With r²SCAN, we obtain for Nb2TaMo4 (R3m) a theoretical band gap Eg of 0.00 eV.